hexagonal tungsten dioxide (WO2) (P63/mmc) by r2SCAN+U → crystal density 9.95 g/cm³; vs experiment: WO2 (P21/c): density 10.8 g/cm³
hcp hafnium by r2SCAN meta-GGA → crystal density 13.26 g/cm³, E_compound − E_competing phases 0 meV per atom, cohesive energy 6.36 eV per atom, N(EF) 0.62 per eV per atom; vs experiment: density 13.31 g/cm³ (hcp), cohesive energy 619.4 kJ/mol
orthorhombic Cs3MnO4 (Pnma) by r2SCAN+U → crystal density 4.71 g/cm³, E_compound − E_competing phases 7 meV per atom
orthorhombic WMn3B4 (Cmc21) by r2SCAN meta-GGA → crystal density 8.96 g/cm³, E_compound − E_competing phases 40 meV per atom, cohesive energy 5.72 eV per atom, N(EF) 0.33 per eV per atom
Mg8AlO (P3m1) by r2SCAN meta-GGA → crystal density 2.07 g/cm³, cohesive energy 2.51 eV per atom, N(EF) 0.316 per eV per atom
orthorhombic LiBa2AlSi2 (Ibam) by r2SCAN meta-GGA → crystal density 3.79 g/cm³, E_compound − E_competing phases -33 meV per atom, cohesive energy 3.57 eV per atom, N(EF) 0.08 per eV per atom
rhombohedral Tl3BiO3 (R3) by r2SCAN meta-GGA → crystal density 8.62 g/cm³, E_compound − E_competing phases 92 meV per atom, cohesive energy 3.22 eV per atom
KCaCu2H6 (Fm-3m) by r2SCAN meta-GGA → crystal density 3.67 g/cm³, E_compound − E_competing phases 81 meV per atom, cohesive energy 2.69 eV per atom, N(EF) 0.11 per eV per atom
tetragonal MgGaAlO4 (P4122) by r2SCAN meta-GGA → crystal density 4.44 g/cm³, E_compound − E_competing phases 30 meV per atom, cohesive energy 5.60 eV per atom
monoclinic Ge3SeS2 (P21/m) by r2SCAN+rVV10 → crystal density 4.03 g/cm³, E_compound − E_competing phases 31 meV per atom, cohesive energy 3.76 eV per atom, N(EF) 0.04 per eV per atom
orthorhombic KInAs4 (Fdd2) by r2SCAN meta-GGA → crystal density 4.66 g/cm³, E_compound − E_competing phases 115 meV per atom, cohesive energy 2.73 eV per atom
SrBi4Nb2O11Te (Pmc21) by r2SCAN meta-GGA → crystal density 7.90 g/cm³, E_compound − E_competing phases 4 meV per atom, cohesive energy 5.10 eV per atom